Computed values

## single CuInP2S6-type layer of CuInP2S6, uniform polarization reversal at fixed lattice, starting with the dipole pointing up, s is the path length over all atoms
r²SCAN+rVV10 results
remark: not checked against measurements
electrostatic potential step at s = 0.27 Å (vacuum above minus below): 0.42 V
electrostatic potential step at s = 0.56 Å (vacuum above minus below): 0.34 V
electrostatic potential step at s = 0.88 Å (vacuum above minus below): 0.24 V
electrostatic potential step at s = 1.14 Å (vacuum above minus below): 0.15 V
electrostatic potential step at s = 1.38 Å (vacuum above minus below): 0.07 V
electrostatic potential step at s = 1.79 Å (vacuum above minus below): 0.00 V